Simulation summary

Task: estimate the rev-vdW-DF2 result for alpha-GeSe (space group Pnma).
Answer: density 5.46 g/cm³ and energy above competing phases 12 meV/atom
When it is measured, the density is 5.6 g/cm³ (orthorhombic, 298 K).

Task: estimate the r²SCAN result for CsVF6 (space group R-3).
Answer: density 3.64 g/cm³, energy above competing phases -150 meV/atom and cohesive energy 4.44 eV/atom

Task: estimate the r²SCAN result for ScNbO₄ (space group Pnc2).
Answer: density 4.78 g/cm³, energy above competing phases 14 meV/atom and cohesive energy 6.98 eV/atom

Q: What does r²SCAN give for GdTa₄Os₅ (space group P2/m)?
A: The density is 18.07 g/cm³, the cohesive energy is 7.92 eV/atom and the states at Fermi level is 0.59 per eV per atom.